We ran DFT (LDA) on AgAl7 in P4/mmm (remark: doubtful) and found that its density of states within about 0.4 eV of the Fermi level is 0.364 states/eV per atom.
When a Si dopant on a Pt site (Si<sub>Pt</sub>) in fluorite-type Al<sub>2</sub>Pt (1-in-8 replacement) is calculated with DFT (r2SCAN), the density of states within about 0.4 eV of the Fermi level is 0.317 states/eV per atom.
When Sr2MnPt3Si4 in C222 is calculated with vdW-DF2, the density of states within about 0.4 eV of the Fermi level is 0.567 states/eV per atom, the spin polarisation near the Fermi level is -7.88 % and the largest spin moment on one atom is 2.698 μB.
We ran r²SCAN+rVV10 on a neutral vacant Cu site (Va<sub>Cu</sub>) (next to 8 Cu and 4 Ni) in Cu<sub>2</sub>Ni<sub>3</sub>Co<sub>2</sub> in I4mm (supercell of 35 atoms) and found that its density of states within about 0.4 eV of the Fermi level is 0.817 states/eV per atom, its spin polarisation near the Fermi level is -64.10 %, its net spin moment of the cell is 28.49 μB and its largest spin moment on one atom is 1.986 μB.